Simulation summary

Task: estimate the MACE-MPA-0 (machine-learned potential) result for In₃GaSb₄ (I-42m).
Answer: Voigt–Reuss–Hill shear modulus 19.67 GPa, Hill-averaged Young's modulus 51.23 GPa, second-order elastic constant C11 58.72 GPa, second-order elastic constant C12 35.23 GPa, second-order elastic constant C13 35.56 GPa and second-order elastic constant C33 58.15 GPa

Q: What does DD-r2SCANH give for K₂AgF₃ (Immm)?
A: The theoretical band gap Eg is 7.0 eV.

Task: estimate the PBEsol result for CsRbCa₂As₂ (P4mm) (remark: without LO-TO splitting).
Answer: highest-frequency Γ mode without LO–TO splitting 220 1/cm

Task: estimate the HSE06 result for GeClBr (C2/m) (at 4 GPa).
Answer: theoretical minimum direct energy gap 2.922 eV

Q: What does HSE06 give for Sr2AgAuO4 (C2/m)?
A: The theoretical minimum direct energy gap is 1.899 eV.

Task: estimate the HSE06+D3(BJ) result for In₃Ga₃SSe₅ (Cm).
Answer: compression modulus 34 GPa

Task: estimate the PET-MAD-S 1.6 (machine-learned potential) result for Ca₂FeCo₃Si₂P₂ (C2) (under biaxial strain of +2.4% in the (001) plane, other dimensions fixed).
Answer: lowest ω_opt(Γ) (< 0 if imaginary) 157.0 1/cm

Q: What does r²SCAN give for TaWGeSi₃ (P4mm)?
A: The ΔHf is -0.2 eV/atom.

Task: estimate the SOGGA result for Ca₄MnFeN₄ (Cm) (remark: not the ground state).
Answer: magnetic moment per atom 0.3 μ_B/atom

Q: What does PBEsol give for BaSr₂Bi₂ (P-3m1) (remark: without LO-TO splitting)?
A: The highest-frequency Γ mode without LO–TO splitting is 113 1/cm.

Task: estimate the PBEsol result for Ti₂Nb₃ (R-3m) (constrained to the Ti₂W₃ lattice).
Answer: phonon resistivity ρph perpendicular to c at T = 300 K 44.70 μΩ cm, e-ph resistivity at 300 K (I ∥ c) 53.36 μΩ cm, λ 1.255 and electronic mean free path at T = 300 K 1.532 nm

Q: What does HSE06 give for Cd₂HgZnS₄ (R3m) (uniaxial [1-100] strain of +3%) (remark: without LO-TO splitting)?
A: The highest-frequency Γ mode without LO–TO splitting is 320 1/cm.

Q: What does r²SCAN give for Na₂HfI₆ (R-3) (remark: doubtful)?
A: The effective mass of electrons is 1.65 m_e.

Q: What does r²SCAN give for SnPbGe₂ (Pmc2₁)?
A: The elastic Debye temperature θD is 226.2 K.

Q: What does PET-MAD-S 1.6 (machine-learned potential) give for Mg₄HgO₅ (I4/m)?
A: The compression modulus is 146 GPa.

Task: estimate the PBEsol result for Na₂In₃BrCl₄ (C2/m).
Answer: compression modulus 18 GPa